First-principles data

According to PBEsol, Mn2P in #189 (FM ordering) (remark: doubtful: the average over energy may be far from the value at the Fermi level itself, and can even change the other way) has a density of states within about 0.2 eV of the Fermi level of 0.900 states/eV per atom.

According to PBE, hcp Re (under 15 GPa) has a density of states within about 0.2 eV of the Fermi level of 0.833 states/eV per atom and a mean Fermi velocity of 5.617 10⁵ m/s.

According to PBEsol, TiTaW6 in #47 ((001) biaxial strain, ε = +0.8%) has a density of states within about 0.2 eV of the Fermi level of 0.500 states/eV per atom, an energy relative to the unstrained cell of 2.837 meV/atom and a mean in-plane stress, positive in tension of 3.845 GPa.

At the PBE+D4 level, Cs in #225 shows a density of states within about 0.2 eV of the Fermi level of 1.214 states/eV per atom, a mean Fermi velocity of 5.711 10⁵ m/s and an energy relative to the bcc structure of -2.55 meV/atom.

At the LDA level, alpha-MnS in #225 (remark: not the ground state) shows a density of states within about 0.2 eV of the Fermi level of 0.845 states/eV per atom, a mean Fermi velocity of 5.454 10⁵ m/s, a spin polarisation near the Fermi level of -31.01 % and a largest spin moment on one atom of 3.173 μB. When MnS (Fm-3m) is measured, the ordered moment is 5 μB (α, for Mn, 4.2 K).

According to rSCAN, Mn3Co3Sn2 in #115 ((001) biaxial strain, ε = -2.4%) has a density of states within about 0.2 eV of the Fermi level of 0.557 states/eV per atom, a spin polarisation near the Fermi level of -19.38 % and a largest spin moment on one atom of 3.400 μB.

According to PBEsol, Ag3Sn in #221 (cell parameters taken from Pt3Sn) has a density of states within about 0.2 eV of the Fermi level of 0.271 states/eV per atom and a mean Fermi velocity of 12.14 10⁵ m/s.

According to PBE, MoRuN2 in #194 has a density of states within about 0.2 eV of the Fermi level of 0.769 states/eV per atom.

At the rSCAN level, TaVH in #8 ((001) biaxial strain, ε = +0.5%) shows a density of states within about 0.2 eV of the Fermi level of 0.593 states/eV per atom and a mean Fermi velocity of 4.639 10⁵ m/s.

At the WC level, Cu3Au-type MnNi3 shows a density of states within about 0.2 eV of the Fermi level of 1.045 states/eV per atom, a spin polarisation near the Fermi level of 7.88 % and a largest spin moment on one atom of 3.018 μB. As measured, it has an ordered moment of 3.18 μB (Cu3Au type, ordered, for Mn, 298 K, neutron diffraction).

At the LDA level, ZrTiSi4 in #38 ((001) biaxial strain, ε = +1.2%) shows a density of states within about 0.2 eV of the Fermi level of 0.248 states/eV per atom.

According to PBE, PtAu2CoSi4 in #6 (cell parameters taken from PtPd2CoSi4) has a density of states within about 0.2 eV of the Fermi level of 0.363 states/eV per atom.

According to PBE, anti-NiAs-type NbN (starting model isostructural with NiAs) has a density of states within about 0.2 eV of the Fermi level of 0.316 states/eV per atom, a mean Fermi velocity of 4.014 10⁵ m/s and an energy relative to the P63/mmc structure of 132.7 meV/atom.

At the PBEsol level, TaNb4N5 in #38 ((010) biaxial strain, ε = +1.6%) shows a density of states within about 0.2 eV of the Fermi level of 0.087 states/eV per atom, an energy relative to the unstrained cell of 12.04 meV/atom and a mean in-plane stress, positive in tension of 11.44 GPa.

At the AM05 level, La2CoAlO6 in #123 (remark: doubtful) shows a density of states within about 0.2 eV of the Fermi level of 0.276 states/eV per atom.

At the SCAN level, LiCaMg2 in P4/mmm (+1.2% biaxial strain in the (001) plane) shows a density of states within about 0.2 eV of the Fermi level of 0.510 states/eV per atom, an energy relative to the unstrained cell of 1.128 meV/atom and a mean in-plane stress, positive in tension of 0.519 GPa.

According to PBE+D3(BJ), Zn3P2 in #224 (under 1.5 GPa) (remark: doubtful) has a density of states within about 0.2 eV of the Fermi level of 0.121 states/eV per atom.

At the PBE level, PtZn2 in #225 shows a density of states within about 0.2 eV of the Fermi level of 0.290 states/eV per atom, a mean Fermi velocity of 10.41 10⁵ m/s, a shear modulus (Hill average) of 12.54 GPa, a Young's modulus (Hill average) of 36.17 GPa, an elastic constant C11 of 117.7 GPa and an elastic constant C12 of 97.76 GPa.

According to PBEsol, AgGa in #221 has a density of states within about 0.2 eV of the Fermi level of 0.359 states/eV per atom and a mean Fermi velocity of 11.54 10⁵ m/s.

According to LDA, γ-TiAl in P4/mmm has a density of states within about 0.2 eV of the Fermi level of 0.869 states/eV per atom, a mean Fermi velocity of 3.837 10⁵ m/s and an energy relative to the CuPt type structure of -238.9 meV/atom.

According to RPBE+SOC, HfTaN2 in P-6m2 (+1% uniaxial strain along [0001]) has a density of states within about 0.2 eV of the Fermi level of 0.303 states/eV per atom and a mean Fermi velocity of 4.972 10⁵ m/s.

At the PBE+rVV10L level, Ni3Al4 in #12 (ε_[010] = -1%, uniaxial) shows a density of states within about 0.2 eV of the Fermi level of 0.489 states/eV per atom.

According to rev-vdW-DF2, NbHfSTe3 in #156 has a density of states within about 0.2 eV of the Fermi level of 0.643 states/eV per atom.

At the r²SCAN+D3(BJ) level, HgZn2Sn in F-43m shows a density of states within about 0.2 eV of the Fermi level of 0.364 states/eV per atom and a mean Fermi velocity of 11.76 10⁵ m/s.

At the LDA level, TaVN in #156 (cell parameters taken from TaNbN) shows a density of states within about 0.2 eV of the Fermi level of 0.538 states/eV per atom and a mean Fermi velocity of 4.105 10⁵ m/s.

At the LDA level, Sn2CGe in R3m (+2.25% biaxial strain in the (0001) plane, other dimensions held) shows a density of states within about 0.2 eV of the Fermi level of 0.178 states/eV per atom, an energy relative to the unstrained cell of 10.59 meV/atom and a mean in-plane stress, positive in tension of 3.539 GPa.

At the PBE level, Hg2AuBi in #216 (under 1.5 GPa) shows a density of states within about 0.2 eV of the Fermi level of 0.526 states/eV per atom and a mean Fermi velocity of 7.871 10⁵ m/s.

According to rSCAN, CSi3 in #156 has a density of states within about 0.2 eV of the Fermi level of 0.177 states/eV per atom and a mean Fermi velocity of 4.788 10⁵ m/s.

At the r2SCAN level, HfMoN2 in #187 shows a density of states within about 0.2 eV of the Fermi level of 0.405 states/eV per atom and a mean Fermi velocity of 4.637 10⁵ m/s.

At the optB88-vdW level, HfTe2 in #164 (uniaxially strained by -4.5% along [1-100], zero transverse strain) shows a density of states within about 0.2 eV of the Fermi level of 0.214 states/eV per atom, a mean Fermi velocity of 4.588 10⁵ m/s, an energy relative to the unstrained cell of 18.47 meV/atom and a uniaxial stress, positive in tension of -4.170 GPa.

According to PBE+D3(BJ), Zr2SSeTe2 in P3m1 (remark: doubtful) has a density of states within about 0.2 eV of the Fermi level of 0.211 states/eV per atom.

At the PBE level, CdSnTe3 in #160 (uniaxially strained by +4.5% along [1-100], zero transverse strain) shows a density of states within about 0.2 eV of the Fermi level of 0.514 states/eV per atom, an energy relative to the unstrained cell of 6.928 meV/atom and a uniaxial stress, positive in tension of 1.077 GPa.